TASK on r²SCAN geometries gives As-doped SnO2 (P42/mnm, 4.17% of Sn sites substituted, 1.1×10²¹ cm⁻³) (periodic array of neutral dopants, at the undoped r2SCAN lattice, no spin-orbit coupling) (remark: not checked against measurements) a shift with doping of the lowest-lying state of the split conduction band minimum (CBM) of -0.388 eV, a spectral weight of the lowest level of the split conduction band edge of 87 %, a ΔE of the second-lowest split CBM level (doped minus undoped) of 1.808 eV and a spectral weight of the first excited sublevel of the split conduction band minimum (CBM) of 10 %.